Simulation summary

Compound; Symmetry; System; Theory; Result
AlSi12C12NH; #156; -; r2SCAN+rVV10; "E_exfol 25.8 meV Å⁻²; depth of the highest occupied state below the vacuum level in an isolated layer 4.19 eV; net magnetic moment per unit area of a freestanding monolayer 0 μB per nm²; calculated ΔEg (free-standing 1L − bulk) -0.81 eV; vacuum level offset ΔE_vac between the two sides of an isolated layer 3.74 eV"
CTi3; #166; (0001) facet; r²SCAN; E_surf 2.04 J/m2
Ge4Hf8SbSi6Te; #38; -; r²SCAN; net magnetization 0.00 μB/atom
TlGa3As4; I-42m; -; HSE; "calculated Eg^dir 0.60 eV; calculated SOC-corrected band gap 0.47 eV"